The initial uptake of (1-ethyl-1,4-cyclohexadiene)(ethylbenzene)ruthenium after the inhibitor butanethiol (100 Pa; a full layer wherever it stays) on bare TiN(100) versus amorphous SiO2 with 4.1 OH per nm² (precursor at 10 Pa) was studied in transition-state theory on rev-vdW-DF2//r2SCAN+rVV10 (no better than guessing on published processes) (remark: this method missed its lab check on sticking probabilities; first steps on ideal surfaces, not a film's selectivity; one patch of a glass that a learned potential made; the limits are for a further step that takes 1 s or no time; the reference surface relaxed to a lower form; the slab has a lower form; this approach missed its lab check on selectivity; uptake on SiO2 is rough; uptake on TiN(100) may be too low), where its lower bound of log10 of the TiN(100)-to-SiO2 uptake-rate ratio at 150 °C equals -82.2, its lower bound of log10 of the TiN(100)-to-SiO2 uptake-rate ratio at 250 °C equals -66.4, its lower bound of log10 of the TiN(100)-to-SiO2 uptake-rate ratio at 350 °C equals -55.6, its log10(r_TiN(100)/r_SiO2) upper bound (150 °C) equals -76.0, its log10(r_TiN(100)/r_SiO2) upper bound (250 °C) equals -58.6 and its log10(r_TiN(100)/r_SiO2) upper bound (350 °C) equals -48.4.